Relaxed structures from a DFT study of one NO molecule in amorphous SiO2 of low density

They can include metastable forms, forms that only their symmetry keeps from distorting, and reference structures, such as a clean host or a free molecule. Many lattices were held, and may come from another functional. Learned potentials proposed many of the starting structures, and made any amorphous part.

A cell of the film with one added NO (1 N, 73 O and 36 Si atoms, net moment 1 μB), relaxed in r2SCAN+rVV10:
110
Lattice="12.4494 0.5335 -0.5064 0.535 12.3085 0.1234 -0.499 0.114 12.1183" pbc="T T T"
O 5.035 5.56 -0.136
O 7.403 6.495 -0.106
O 11.626 1.913 -0.001
Si 7.79 3.289 0.077
Si 4.273 9.162 0.092
Si 11.581 10.5 0.063
Si 10.784 3.214 0.452
O 9.214 2.815 0.705
O 11.177 6.36 0.677
Si 6.35 5.653 0.813
O 2.919 9.678 0.806
O 10.361 10.066 1.027
O 6.965 4.191 1.144
Si 2.059 6.263 1.296
O 1.234 7.658 1.251
O 5.175 8.549 1.289
O 0.439 10.126 1.518
O 11.484 3.97 1.719
Si 1.695 9.147 1.708
Si 11.995 5.52 1.823
O 1.139 5.129 1.99
O 3.435 6.586 2.098
O 6.032 6.337 2.248
Si 4.821 7.397 2.385
Si 10.291 9.857 2.628
O 8.743 9.574 3.049
O 11.267 8.653 3.083
O 2.143 9.076 3.249
O 11.71 6.103 3.299
O 10.785 11.197 3.423
O 4.633 8.121 3.807
Si 11.69 7.496 4.128
O 3.968 10.661 4.114
O 6.642 10.898 4.065
Si 3.421 9.132 4.229
Si 7.961 10.017 4.397
O 9.527 0.917 4.838
Si 5.268 11.231 4.871
Si 10.39 11.646 4.929
O 4.698 0.517 5.058
O 0.698 7.234 5.279
O 10.59 7.463 5.316
O 7.498 8.751 5.274
O 9.015 10.863 5.316
O 7.032 1.638 5.576
O 2.928 8.648 5.673
O 9.036 3.312 5.78
Si 8.62 1.75 5.874
O 11.566 11.283 5.969
Si 5.612 1.212 6.215
O 5.222 10.442 6.294
Si 1.712 7.864 6.38
O 4.842 2.484 6.839
O 7.544 5.257 6.827
Si 10.203 7.038 6.826
O 10.11 5.425 6.927
Si 7.441 8.463 6.863
Si 8.884 4.39 6.973
O 6.205 7.44 7.123
O 0.942 8.991 7.242
Si 12.486 10.784 7.184
O 2.332 6.652 7.263
O 8.848 7.782 7.285
O 8.918 1.204 7.384
O 6.418 12.396 7.493
O 5.189 4.988 7.704
Si 5.974 10.84 7.671
Si 6.44 5.975 7.761
O 7.221 9.805 7.765
O 2.92 4.019 7.92
O 11.356 7.445 7.858
Si 4.482 3.567 7.988
O 0.961 11.47 8.284
O 8.78 3.598 8.383
Si 2.393 5.486 8.393
O 11.598 10.265 8.454
Si 8.666 2.022 8.77
O 0.891 5.279 8.942
O 4.982 10.717 8.928
O 7.2 1.63 9.319
O 6.848 6.255 9.3
O 4.926 2.945 9.425
Si -0.103 6.397 9.523
O 3.337 5.961 9.626
O 9.805 1.726 9.845
Si 12.386 9.686 9.762
Si 1.377 11.655 9.858
O 0.671 7.744 9.982
O 2.935 12.074 9.991
Si 5.832 1.81 10.174
Si 4.46 11.543 10.221
O 4.936 0.473 10.329
O 11.635 6.34 10.307
O -0.13 0.396 10.505
O 9.084 6.563 10.614
O 1.13 10.212 10.576
Si 7.591 5.963 10.685
Si 10.921 1.091 10.808
O 1.318 2.94 10.873
O 7.579 4.352 10.904
O 11.352 9.532 10.999
Si 3.352 6.419 11.161
O 3.503 8.037 11.197
O 10.342 4.359 11.325
Si 10.43 5.969 11.267
O 10.821 12.009 11.438
O 4.478 10.519 11.474
O 6.323 2.217 11.671
N 2.042 2.982 11.786
O 1.979 5.948 11.907

A cell of the film with one added NO (1 N, 73 O and 36 Si atoms, net moment 1 μB), relaxed in r2SCAN+rVV10:
110
Lattice="12.4494 0.5335 -0.5064 0.535 12.3085 0.1234 -0.499 0.114 12.1183" pbc="T T T"
O 7.411 6.521 -0.144
O 11.633 1.94 -0.049
Si 7.8 3.315 0.033
Si 11.596 10.525 0.02
Si 4.286 9.187 0.053
Si 10.793 3.24 0.405
O 11.187 6.387 0.634
O 9.224 2.841 0.66
Si 6.359 5.677 0.774
O 2.932 9.706 0.766
O 10.372 10.099 0.983
O 6.975 4.214 1.102
Si 2.071 6.286 1.248
O 1.247 7.683 1.205
O 5.186 8.577 1.254
O 0.45 10.149 1.481
O 11.494 3.995 1.673
Si 1.709 9.17 1.666
Si 12.006 5.545 1.777
O 1.15 5.152 1.943
O 3.445 6.61 2.054
O 6.041 6.36 2.208
Si 4.83 7.422 2.346
Si 10.305 9.883 2.583
O 11.28 8.677 3.035
O 8.757 9.602 3.002
O 0.852 0.163 3.144
O 2.153 9.096 3.207
O 11.722 6.127 3.253
O 10.804 11.22 3.384
O 4.639 8.142 3.77
O 6.649 10.917 4.016
Si 11.702 7.521 4.081
O 3.979 10.682 4.074
Si 3.428 9.155 4.191
Si 7.971 10.042 4.349
N 1.048 12.01 4.28
O 9.536 0.947 4.787
Si 5.28 11.251 4.828
Si 10.398 11.675 4.888
O 4.706 0.538 5.013
O 0.709 7.258 5.234
O 7.517 8.774 5.227
O 10.6 7.487 5.268
O 9.017 10.898 5.265
O 7.04 1.663 5.525
O 2.936 8.671 5.635
O 9.041 3.34 5.734
Si 8.628 1.778 5.824
O 11.552 11.304 5.945
Si 5.622 1.237 6.168
Si 1.718 7.889 6.34
O 5.24 10.465 6.252
O 4.853 2.511 6.791
O 7.56 5.288 6.79
Si 10.221 7.061 6.78
Si 7.463 8.49 6.818
Si 8.897 4.416 6.93
O 10.125 5.448 6.882
O 6.224 7.471 7.083
Si 12.49 10.809 7.145
O 2.332 6.676 7.225
O 8.868 7.808 7.242
O 0.944 9.018 7.196
O 8.926 1.229 7.333
O 6.429 12.424 7.448
Si 5.995 10.865 7.627
O 5.203 5.015 7.656
Si 6.452 6.005 7.721
O 7.247 9.836 7.715
O 11.383 7.465 7.803
Si 4.498 3.593 7.941
O 2.936 4.045 7.88
O 0.966 11.494 8.243
O 8.794 3.62 8.338
Si 2.407 5.511 8.356
O 11.608 10.287 8.419
Si 8.683 2.043 8.722
O 0.909 5.296 8.916
O 5.01 10.735 8.889
O 7.221 1.649 9.279
O 6.852 6.283 9.262
O 4.947 2.968 9.376
Si -0.087 6.421 9.48
O 3.357 5.994 9.581
Si 12.4 9.709 9.723
O 9.828 1.744 9.789
Si 1.393 11.68 9.815
O 0.687 7.769 9.94
O 2.954 12.087 9.935
Si 5.85 1.831 10.127
Si 4.478 11.562 10.176
O 4.951 0.496 10.284
O 11.636 6.375 10.261
O -0.104 0.43 10.464
O 1.141 10.239 10.537
Si 7.596 5.991 10.646
O 9.089 6.593 10.574
Si 10.942 1.117 10.76
O 7.588 4.379 10.862
O 11.368 9.552 10.961
Si 3.363 6.442 11.12
Si 10.436 5.999 11.223
O 3.517 8.06 11.161
O 10.351 4.388 11.28
O 4.493 10.543 11.433
O 10.845 12.033 11.39
O 6.333 2.243 11.627
O 4.547 5.694 11.941
O 1.99 5.97 11.862

A cell of the film with one added NO (1 N, 73 O and 36 Si atoms, net moment 1 μB), relaxed in r2SCAN+rVV10:
110
Lattice="12.4494 0.5335 -0.5064 0.535 12.3085 0.1234 -0.499 0.114 12.1183" pbc="T T T"
O 7.398 6.509 -0.127
O 11.617 1.924 -0.025
Si 11.58 10.513 0.036
Si 7.788 3.303 0.054
Si 4.271 9.177 0.073
Si 10.781 3.228 0.429
O 9.211 2.831 0.684
O 11.172 6.373 0.657
Si 6.345 5.666 0.791
O 2.917 9.695 0.787
O 10.359 10.083 1.001
O 6.961 4.203 1.121
O 1.23 7.672 1.228
Si 2.056 6.276 1.27
O 5.173 8.566 1.272
O 0.437 10.141 1.491
O 11.484 3.981 1.697
Si 1.693 9.16 1.687
Si 11.993 5.532 1.8
O 1.137 5.142 1.967
O 3.431 6.6 2.074
N 1.819 0.734 2.21
O 6.028 6.349 2.226
Si 4.817 7.411 2.363
Si 10.291 9.872 2.602
O 1.031 0.3 2.949
O 8.743 9.59 3.023
O 11.265 8.665 3.056
O 2.139 9.089 3.228
O 11.708 6.115 3.276
O 10.787 11.21 3.397
O 4.628 8.131 3.787
O 6.641 10.91 4.042
Si 11.687 7.51 4.103
O 3.967 10.67 4.094
Si 3.417 9.143 4.208
Si 7.962 10.031 4.372
O 9.524 0.934 4.807
Si 5.267 11.242 4.848
Si 10.39 11.663 4.902
O 4.691 0.529 5.033
O 7.503 8.765 5.25
O 0.694 7.249 5.255
O 10.587 7.478 5.29
O 9.014 10.88 5.29
O 7.027 1.65 5.547
O 2.924 8.659 5.652
Si 8.616 1.765 5.844
O 9.028 3.327 5.752
O 11.563 11.303 5.946
Si 5.607 1.226 6.189
O 5.224 10.455 6.272
Si 1.706 7.878 6.359
O 4.839 2.501 6.811
O 7.543 5.275 6.804
Si 10.204 7.05 6.801
Si 7.447 8.48 6.84
Si 8.881 4.404 6.946
O 10.108 5.436 6.9
O 6.208 7.459 7.103
O 2.32 6.665 7.244
O 0.938 9.01 7.217
Si 12.482 10.802 7.161
O 8.851 7.796 7.264
O 8.915 1.218 7.354
O 6.413 12.413 7.469
Si 5.978 10.855 7.648
O 5.189 5.005 7.677
Si 6.439 5.993 7.738
O 7.229 9.825 7.738
O 11.363 7.452 7.829
O 2.921 4.034 7.901
Si 4.484 3.583 7.962
O 0.954 11.487 8.264
O 8.776 3.61 8.356
Si 2.392 5.501 8.376
O 11.594 10.279 8.43
Si 8.667 2.034 8.742
O 0.893 5.287 8.933
O 4.99 10.726 8.909
O 7.205 1.637 9.297
O 6.845 6.268 9.278
O 4.933 2.957 9.397
Si -0.102 6.41 9.502
O 3.341 5.984 9.601
Si 12.383 9.7 9.737
O 9.812 1.739 9.811
Si 1.377 11.672 9.837
O 0.67 7.76 9.957
O 2.938 12.079 9.96
Si 5.836 1.821 10.148
Si 4.463 11.553 10.198
O 4.937 0.486 10.304
O 11.627 6.363 10.286
O -0.121 0.419 10.487
O 9.079 6.578 10.594
O 1.123 10.229 10.556
Si 7.586 5.977 10.664
Si 10.923 1.105 10.781
O 7.577 4.366 10.882
O 11.349 9.543 10.975
Si 3.348 6.432 11.14
Si 10.425 5.985 11.246
O 3.501 8.051 11.181
O 10.341 4.374 11.303
O 10.824 12.021 11.407
O 4.478 10.533 11.454
O 6.322 2.23 11.646
O 1.975 5.961 11.883
O 4.532 5.684 11.96

A cell of the film with one added NO (1 N, 73 O and 36 Si atoms, net moment 1 μB), relaxed in r2SCAN+rVV10:
110
Lattice="12.4494 0.5335 -0.5064 0.535 12.3085 0.1234 -0.499 0.114 12.1183" pbc="T T T"
O 5.055 5.572 -0.134
O 7.422 6.512 -0.094
O 11.632 1.926 0.003
Si 7.803 3.305 0.076
Si 4.297 9.175 0.098
Si 11.597 10.514 0.061
Si 10.794 3.23 0.453
O 9.226 2.831 0.706
O 11.2 6.377 0.671
Si 6.367 5.667 0.819
O 2.943 9.697 0.808
O 10.379 10.084 1.028
O 6.979 4.202 1.147
O 1.255 7.674 1.243
Si 2.078 6.277 1.289
O 5.196 8.563 1.298
O 0.459 10.141 1.51
O 11.498 3.988 1.717
Si 1.715 9.162 1.704
Si 12.014 5.536 1.818
O 1.158 5.142 1.984
O 3.451 6.599 2.096
O 6.047 6.347 2.255
Si 4.837 7.409 2.39
Si 10.312 9.876 2.629
O 8.764 9.595 3.05
O 11.288 8.669 3.079
O 2.159 9.088 3.246
O 11.734 6.121 3.295
O 10.81 11.213 3.426
O 4.645 8.129 3.813
Si 11.708 7.513 4.125
O 3.987 10.671 4.111
O 6.661 10.914 4.068
Si 3.435 9.144 4.228
Si 7.983 10.037 4.399
O 9.545 0.94 4.827
Si 5.284 11.242 4.871
Si 10.411 11.669 4.929
O 4.703 0.528 5.057
O 0.71 7.253 5.287
O 10.601 7.477 5.307
O 7.523 8.768 5.274
O 9.036 10.885 5.316
O 7.044 1.632 5.558
O 2.939 8.671 5.674
O 9.013 3.336 5.763
Si 8.629 1.768 5.861
O 11.583 11.313 5.976
Si 5.624 1.226 6.208
O 5.243 10.454 6.295
Si 1.726 7.887 6.385
O 4.866 2.508 6.825
O 7.571 5.29 6.841
Si 10.222 7.049 6.818
O 10.132 5.434 6.914
Si 7.468 8.483 6.864
Si 8.901 4.403 6.968
O 6.228 7.466 7.131
N 11.83 2.806 7.169
O 0.96 9.019 7.246
Si 12.5 10.809 7.191
O 2.35 6.676 7.267
O 8.873 7.798 7.286
O 8.928 1.22 7.37
O 6.424 12.417 7.495
O 5.214 5.008 7.704
Si 5.997 10.856 7.67
Si 6.46 6.001 7.769
O 11.385 7.451 7.842
O 7.252 9.831 7.758
O 2.947 4.04 7.917
Si 4.509 3.584 7.98
O 0.969 11.495 8.302
O 8.796 3.611 8.379
Si 2.422 5.508 8.394
O 11.612 10.279 8.457
O 0.009 2.543 8.618
Si 8.696 2.033 8.761
O 0.919 5.293 8.942
O 5.012 10.72 8.932
O 7.239 1.634 9.329
O 6.857 6.282 9.312
O 4.958 2.95 9.412
Si -0.084 6.406 9.516
O 3.366 5.985 9.624
O 9.854 1.734 9.818
Si 12.4 9.695 9.762
Si 1.404 11.661 9.875
O 0.684 7.754 9.981
O 2.963 12.071 9.991
Si 5.861 1.818 10.168
Si 4.49 11.548 10.223
O 4.964 0.481 10.326
O 11.643 6.347 10.293
O -0.09 0.398 10.541
O 9.098 6.581 10.617
O 1.151 10.213 10.578
Si 7.604 5.983 10.692
Si 10.944 1.102 10.813
O 7.591 4.371 10.906
O 11.365 9.544 10.999
Si 3.372 6.433 11.163
O 3.526 8.051 11.204
O 10.353 4.373 11.324
Si 10.444 5.983 11.262
O 10.832 12.023 11.436
O 4.511 10.529 11.481
O 6.337 2.233 11.668
O 1.999 5.96 11.902

A cell of the film with one added NO (1 N, 73 O and 36 Si atoms, net moment 1 μB), relaxed in r2SCAN+rVV10:
110
Lattice="12.4494 0.5335 -0.5064 0.535 12.3085 0.1234 -0.499 0.114 12.1183" pbc="T T T"
O 7.393 6.501 -0.156
O 11.609 1.911 -0.053
Si 7.782 3.295 0.028
Si 4.269 9.169 0.041
Si 11.569 10.499 0.012
Si 10.774 3.216 0.4
O 11.179 6.361 0.619
O 9.205 2.82 0.658
Si 6.34 5.66 0.763
O 2.91 9.678 0.752
O 10.351 10.062 0.976
O 6.956 4.197 1.094
Si 2.052 6.271 1.241
O 1.219 7.663 1.206
O 5.17 8.561 1.242
O 0.429 10.134 1.461
O 11.481 3.971 1.664
Si 1.685 9.152 1.656
Si 11.995 5.521 1.765
O 1.139 5.131 1.935
O 3.427 6.597 2.043
O 6.023 6.345 2.197
Si 4.813 7.407 2.334
Si 10.283 9.857 2.577
O 11.26 8.654 3.03
O 8.735 9.575 2.998
O 11.708 6.104 3.241
O 2.133 9.088 3.197
O 10.777 11.197 3.372
O 4.621 8.128 3.758
O 6.635 10.902 4.014
Si 11.683 7.495 4.073
O 3.961 10.669 4.062
Si 3.411 9.141 4.176
Si 7.953 10.019 4.345
O 9.514 0.921 4.781
Si 5.261 11.236 4.82
Si 10.38 11.649 4.876
O 4.69 0.522 5.007
O 0.689 7.237 5.227
O 7.491 8.753 5.221
O 10.579 7.459 5.257
O 9.005 10.866 5.265
O 7.022 1.646 5.522
O 2.914 8.662 5.62
O 9.03 3.315 5.728
Si 8.61 1.755 5.819
O 11.553 11.291 5.92
Si 5.604 1.217 6.164
O 5.215 10.447 6.244
Si 1.702 7.872 6.327
O 4.834 2.487 6.791
O 7.542 5.263 6.778
Si 10.197 7.039 6.769
Si 7.438 8.467 6.811
Si 8.879 4.393 6.922
O 10.106 5.426 6.878
O 6.201 7.445 7.074
Si 12.473 10.789 7.134
O 2.328 6.663 7.209
O 8.845 7.786 7.232
O 0.927 8.996 7.189
O 8.906 1.206 7.328
O 6.413 12.4 7.441
Si 5.97 10.844 7.62
O 5.187 4.992 7.651
Si 6.436 5.98 7.711
O 7.218 9.811 7.711
O 11.357 7.449 7.793
Si 4.477 3.573 7.937
O 2.917 4.03 7.866
O 0.948 11.474 8.235
O 8.772 3.599 8.332
Si 2.395 5.498 8.338
O 11.587 10.269 8.404
Si 8.658 2.022 8.716
O 0.892 5.287 8.888
O 4.982 10.72 8.881
O 7.194 1.633 9.269
O 6.842 6.26 9.25
O 4.921 2.954 9.377
Si -0.111 6.4 9.464
O 3.337 5.974 9.571
Si 12.377 9.686 9.71
O 9.801 1.722 9.786
Si 1.371 11.65 9.808
O 0.66 7.745 9.93
O 2.927 12.071 9.935
Si 5.825 1.816 10.123
O 11.623 6.333 10.241
Si 4.454 11.548 10.17
O 4.925 0.482 10.278
N 0.912 2.909 10.405
O -0.14 0.376 10.47
O 1.129 10.204 10.52
Si 7.582 5.969 10.636
O 9.076 6.568 10.565
Si 10.904 1.085 10.76
O 7.571 4.357 10.855
O 11.344 9.533 10.948
Si 3.348 6.429 11.108
O 3.511 8.046 11.142
Si 10.423 5.969 11.21
O 10.33 4.359 11.271
O 4.473 10.53 11.428
O 10.796 12.008 11.389
O 1.351 3.112 11.466
O 6.315 2.223 11.621
O 1.971 5.97 11.85
O 4.527 5.678 11.932

A cell of the film with one added NO (1 N, 73 O and 36 Si atoms, net moment 1 μB), relaxed in r2SCAN+rVV10:
110
Lattice="12.5069 0.0057 0.1266 0.0006 11.9632 -0.1631 0.1262 -0.1593 12.4645" pbc="T T T"
O 10.305 1.203 0.111
Si 12.24 10.364 0.182
O 6.246 5.522 0.265
O 3.644 3.176 0.619
Si 6.964 1.178 0.686
Si 3.817 1.575 0.727
Si 7.494 6.396 0.806
O 0.576 11.536 0.815
O 5.38 1.226 1.113
O 3.25 5.67 1.137
Si 2.481 7.089 1.134
Si 12.103 5.772 1.18
O 0.89 6.734 1.2
O 11.226 9.589 1.182
O 8.542 5.433 1.576
Si 9.76 1.133 1.654
O 2.802 0.954 1.804
O 8.141 1.354 1.784
O 10.866 6.571 1.85
O 7.044 7.551 1.865
O 12.249 4.358 1.971
Si 1.594 11.92 2.025
O 10.123 11.691 2.22
O 10.515 2.325 2.411
O 2.961 8.008 2.362
Si 10.272 10.085 2.401
O 8.786 9.433 2.47
O 2.246 10.551 2.563
Si 9.632 5.921 2.686
Si 11.28 3.592 3.026
Si 7.917 8.199 3.077
O 0.745 0.716 3.327
Si 2.409 9.159 3.352
O 10.172 4.667 3.543
O 8.956 7.056 3.613
O 11.038 9.618 3.737
O 0.976 8.644 3.874
O 12.218 3.086 4.219
O 6.934 8.588 4.293
Si 0.335 1.673 4.551
O 3.408 9.383 4.588
Si 12.155 9.109 4.77
O 11.725 0.918 5.546
O 1.603 2.02 5.486
O 11.656 7.842 5.638
O 12.501 10.368 5.748
O 9.964 11.031 5.81
Si 6.794 8.945 5.866
O 7.416 10.431 6.066
Si 3.73 9.527 6.159
Si 11.451 11.528 6.189
O 5.254 9.005 6.343
O 3.489 11.062 6.638
O 7.67 7.908 6.783
Si 8.753 10.856 6.849
Si 1.761 2.455 7.033
O 2.732 8.624 7.037
O 1.871 4.047 7.201
O 12.312 5.768 7.249
Si 11.718 7.283 7.157
O 3.044 1.619 7.569
O 10.194 7.29 7.686
O 8.563 0.291 7.774
O 11.533 11.799 7.786
O 0.468 2.028 7.924
Si 8.827 8.11 7.928
O 0.245 8.203 7.91
O 9.152 9.701 7.925
Si 2.999 0.052 8.01
Si 1.059 5.191 7.998
O 10.208 3.415 8.159
O 2.114 6.399 8.222
Si 1.845 8.002 8.218
O 1.5 11.7 8.408
Si 0.14 0.635 8.683
O 3.984 11.792 9.078
N 10.218 3.774 9.268
Si 8.374 0.463 9.355
O 0.506 4.626 9.435
O 8.306 7.653 9.373
O 7.879 1.983 9.552
O 2.294 8.653 9.648
O 7.294 11.316 9.676
O 9.685 0.186 10.218
O 12.127 0.966 10.313
O 5.442 1.646 10.408
O 6.61 4.099 10.375
O 6.131 6.712 10.488
Si 4.517 0.331 10.647
Si 6.79 2.521 10.604
O 1.006 6.766 10.741
Si 7.462 7.629 10.727
Si 0.699 5.198 10.936
Si 1.808 8.109 11.102
Si 6.794 10.69 11.086
O 5.216 10.987 11.138
Si 10.925 0.31 11.213
O 4.295 4.874 11.213
Si 5.847 5.277 11.186
O 7.083 9.126 11.18
O 11.46 10.816 11.466
O 1.857 4.359 11.715
O 3.449 0.794 11.764
O 0.879 9.179 11.84
O 8.282 6.943 11.954
O 7.315 2.24 12.107
O 11.945 5.205 12.086
O 2.944 7.702 12.192
O 7.444 11.532 12.312
Si 3.317 4.405 12.415

A cell of the film with one added NO (1 N, 73 O and 36 Si atoms, net moment 1 μB), relaxed in r2SCAN+rVV10:
110
Lattice="12.5069 0.0057 0.1266 0.0006 11.9632 -0.1631 0.1262 -0.1593 12.4645" pbc="T T T"
O 10.314 1.188 0.101
Si 12.25 10.346 0.174
O 6.258 5.508 0.256
O 3.662 3.165 0.615
Si 6.975 1.163 0.676
Si 3.83 1.564 0.717
Si 7.504 6.385 0.797
O 0.586 11.521 0.801
O 5.391 1.21 1.105
O 3.265 5.658 1.132
Si 2.494 7.075 1.125
Si 12.116 5.757 1.182
O 0.904 6.718 1.198
O 11.243 9.57 1.18
Si 9.77 1.117 1.645
O 8.553 5.423 1.565
O 2.81 0.942 1.788
O 8.151 1.338 1.775
O 10.88 6.557 1.851
O 7.05 7.536 1.859
O 12.262 4.345 1.977
Si 1.603 11.909 2.011
O 10.135 11.675 2.209
O 2.974 8 2.349
O 10.524 2.311 2.4
Si 10.282 10.068 2.393
O 8.795 9.418 2.456
O 2.256 10.542 2.554
Si 9.64 5.908 2.68
Si 11.284 3.577 3.023
Si 7.925 8.186 3.067
O 0.75 0.706 3.309
Si 2.417 9.149 3.339
O 10.175 4.651 3.537
O 8.963 7.043 3.606
O 11.04 9.599 3.733
O 0.982 8.631 3.852
O 12.213 3.065 4.222
O 6.942 8.582 4.281
Si 0.338 1.652 4.542
O 3.411 9.369 4.579
Si 12.163 9.084 4.757
O 11.735 0.884 5.535
O 1.606 2 5.476
O 11.675 7.809 5.619
O 12.507 10.337 5.744
O 9.97 11.003 5.807
Si 6.799 8.937 5.854
Si 3.734 9.511 6.15
O 7.418 10.424 6.059
Si 11.459 11.498 6.184
O 5.26 8.993 6.331
O 3.491 11.045 6.629
O 7.676 7.898 6.77
Si 8.755 10.844 6.844
Si 1.758 2.436 7.024
O 2.742 8.602 7.028
Si 11.724 7.266 7.145
O 1.863 4.028 7.192
O 12.299 5.745 7.259
O 3.043 1.604 7.562
O 10.201 7.292 7.669
O 8.574 0.284 7.763
O 11.54 11.773 7.779
O 0.464 2.005 7.91
Si 8.828 8.099 7.918
O 0.253 8.188 7.893
O 9.142 9.692 7.928
Si 3.003 0.037 8.001
Si 1.053 5.168 7.998
O 2.11 6.377 8.211
Si 1.851 7.981 8.206
O 1.506 11.682 8.403
N 9.777 4.223 8.636
Si 0.144 0.615 8.675
O 3.992 11.78 9.066
Si 8.388 0.459 9.344
O 0.512 4.603 9.437
O 8.313 7.628 9.36
O 7.907 1.984 9.546
O 2.299 8.631 9.636
O 9.818 4.612 9.734
O 7.301 11.319 9.665
O 9.695 0.169 10.208
O 12.135 0.944 10.307
O 5.461 1.633 10.385
O 6.621 4.088 10.366
O 6.138 6.701 10.482
Si 4.531 0.323 10.632
Si 6.806 2.51 10.592
O 1.009 6.747 10.736
Si 7.471 7.615 10.715
Si 0.708 5.178 10.936
Si 1.815 8.089 11.092
Si 6.805 10.681 11.071
O 5.226 10.977 11.126
Si 10.933 0.289 11.206
O 4.306 4.861 11.206
Si 5.857 5.264 11.177
O 7.095 9.117 11.157
O 11.461 10.794 11.462
O 3.465 0.792 11.749
O 1.87 4.343 11.715
O 0.888 9.164 11.828
O 8.29 6.938 11.947
O 7.323 2.225 12.097
O 11.956 5.186 12.09
O 2.952 7.684 12.18
O 7.454 11.516 12.303
Si 3.331 4.393 12.411

A cell of the film with one added NO (1 N, 73 O and 36 Si atoms, net moment 1 μB), relaxed in r2SCAN+rVV10:
110
Lattice="12.5069 0.0057 0.1266 0.0006 11.9632 -0.1631 0.1262 -0.1593 12.4645" pbc="T T T"
O 10.321 1.184 0.105
O 6.274 5.497 0.248
Si 12.271 10.339 0.198
O 3.69 3.167 0.58
Si 6.985 1.165 0.685
Si 3.844 1.568 0.711
Si 7.521 6.367 0.798
O 0.6 11.518 0.827
O 5.4 1.205 1.114
O 3.278 5.649 1.134
Si 2.503 7.064 1.13
Si 12.126 5.747 1.178
O 0.912 6.711 1.189
O 11.275 9.551 1.205
O 8.57 5.405 1.567
Si 9.78 1.105 1.65
O 2.809 0.979 1.787
O 8.163 1.339 1.784
O 12.264 4.322 1.949
O 10.894 6.544 1.858
O 7.06 7.513 1.862
Si 1.634 11.912 2.02
O 10.134 11.655 2.2
O 10.547 2.283 2.418
O 2.981 7.99 2.354
O 8.805 9.392 2.443
Si 10.288 10.051 2.397
O 2.334 10.556 2.533
Si 9.656 5.889 2.684
Si 11.308 3.561 3.017
Si 7.938 8.165 3.068
O 0.787 0.674 3.348
Si 2.441 9.161 3.326
O 10.197 4.632 3.537
O 8.974 7.022 3.61
O 0.98 8.685 3.808
O 11.019 9.594 3.755
N 1.455 5.74 4.143
O 12.26 3.059 4.204
O 6.962 8.57 4.284
Si 0.369 1.649 4.555
O 3.415 9.352 4.586
Si 12.172 9.099 4.754
O 2.181 6.024 5.01
O 1.63 2.009 5.494
O 11.754 0.905 5.553
O 11.726 7.811 5.616
O 12.516 10.351 5.741
O 9.981 11.029 5.808
Si 6.819 8.93 5.857
O 7.436 10.418 6.059
Si 3.751 9.499 6.154
Si 11.472 11.512 6.19
O 5.278 8.986 6.328
O 3.508 11.034 6.631
O 7.694 7.896 6.779
Si 8.769 10.848 6.845
Si 1.782 2.427 7.048
O 2.764 8.592 7.039
Si 11.754 7.263 7.142
O 1.889 4.018 7.22
O 12.33 5.743 7.249
O 3.065 1.589 7.578
O 10.225 7.291 7.653
O 8.58 0.281 7.774
O 11.556 11.77 7.788
O 0.488 1.993 7.932
Si 8.855 8.1 7.918
O 0.275 8.183 7.901
O 9.171 9.693 7.92
Si 3.023 0.02 8.01
Si 1.071 5.167 8.005
O 2.131 6.371 8.234
Si 1.872 7.975 8.218
O 1.525 11.663 8.409
Si 0.166 0.598 8.689
O 4.013 11.756 9.072
Si 8.406 0.446 9.358
O 0.511 4.609 9.439
O 8.351 7.635 9.367
O 7.936 1.972 9.572
O 2.319 8.632 9.646
O 7.321 11.302 9.675
O 9.719 0.145 10.212
O 12.158 0.919 10.323
O 5.484 1.61 10.391
O 6.621 4.075 10.362
O 6.172 6.697 10.475
Si 4.552 0.301 10.638
Si 6.821 2.501 10.6
O 1.014 6.757 10.741
Si 7.503 7.61 10.72
Si 0.715 5.186 10.934
Si 1.832 8.09 11.1
Si 6.827 10.671 11.085
O 5.246 10.957 11.135
Si 10.948 0.273 11.219
O 4.314 4.886 11.195
Si 5.872 5.263 11.169
O 7.129 9.109 11.177
O 11.47 10.781 11.494
O 1.88 4.351 11.709
O 3.483 0.771 11.752
O 0.918 9.172 11.842
O 8.315 6.921 11.951
O 7.328 2.232 12.113
O 11.96 5.189 12.084
O 2.968 7.674 12.186
O 7.469 11.52 12.31
Si 3.345 4.399 12.398
